{"formula": "Ga2 Sb1 Sn1", "sg": "No. 122", "case": "121Sb Mössbauer parameters", "xc": "r²SCAN+rVV10", "Sb isomer shift relative to InSb [mm/s]": 0.11, "eQV_zz(Sb) [mm/s]": -0.34, "Vzz at the Sb nucleus [×10²¹ V/m²]": 0.78, "ηQ(Sb)": 0.00}
{"formula": "Li2 Ni3 O8 Te1", "sg": "No. 12", "xc": "r²SCAN+U", "convex hull distance ΔE_hull [meV per atom]": 2, "mass per unit volume [g cm⁻³]": 5.12, "formation energy with SOC [eV atom⁻¹]": -1.432}
{"formula": "Sc2Pt9Ga", "sg": "P4/mmm", "xc": "r²SCAN", "bulk modulus B [GPa]": 226}
{"formula": "Cr5 Mn1 Rh6", "sg": "No. 65", "xc": "r²SCAN", "Vzz at the Mn nucleus [×10²¹ V/m²]": -0.88, "ηQ(Mn)": 0.17, "Mn quadrupolar coupling constant CQ (absolute value) [MHz]": 7.03, "highest zero-field quadrupole resonance frequency of the Mn nuclei [MHz]": 2.10}